First-principles data

ordered LiTa$_{0.5}$Nb$_{0.5}$O$_3$ in C2/m by GGA-PBEsol (remark: doubtful) => reciprocal of the direction-averaged inverse hole effective mass 1.481 m0
WMoS4, sheet, -1% uniaxial strain in its plane, at right angles to a shortest lattice vector by GFN1-xTB (tight binding) (remark: doubtful) => reciprocal of the direction-averaged inverse hole effective mass 1.225 m0
Cd6S5Te in P3m1 by LAK => reciprocal of the direction-averaged inverse hole effective mass 0.334 m0
titania (TiO$_2$) in P6$_2$22 by r²SCAN (remark: doubtful) => reciprocal of the direction-averaged inverse hole effective mass 1.735 m0 [measured: TiO2 (anatase, I41/amd): hole mass 0.8 m_e]
ordered Ge$_{0.5}$Sn$_{0.5}$O$_2$ in P$\bar{6}$m2 by GGA-PBEsol (remark: doubtful) => reciprocal of the direction-averaged inverse hole effective mass 4.913 m0
SnSi$_5$Ge$_6$ in C2, biaxially strained by +2% in the (010) plane, cell otherwise fixed by GGA-PBEsol (remark: doubtful: the gap is so narrow that the bands may be inverted) => reciprocal of the direction-averaged inverse hole effective mass 0.087 m0
KYTi$_2$O$_6$ in P4/mmm, P = 6 GPa by GGA-PBE (remark: doubtful) => reciprocal of the direction-averaged inverse hole effective mass 1.156 m0
ScCu$_2$InO$_4$ in C2/m by GGA-PBEsol (remark: doubtful) => reciprocal of the direction-averaged inverse hole effective mass 3.616 m0
TiSiC2 in P63mc, +1.5% biaxial strain in the (0001) plane by GGA-PBE (remark: doubtful) => reciprocal of the direction-averaged inverse hole effective mass 0.767 m0
NaAlSiO$_4$ in P6$_3$ by GGA-PBE (remark: doubtful) => reciprocal of the direction-averaged inverse hole effective mass 1.944 m0
La2BiAlO6 in P-6m2, on the lattice of La2YAlO6 by r²SCAN => reciprocal of the direction-averaged inverse hole effective mass 1.017 m0
Pb$_4$MgSe$_3$Te$_2$ in R3m by GGA-PBE => reciprocal of the direction-averaged inverse hole effective mass 0.172 m0, Hill shear modulus 22.41 GPa, VRH Young's modulus 57.65 GPa, VRH Poisson's ratio 0.286, longitudinal wave speed c$_L$ in a polycrystal 3.183 km/s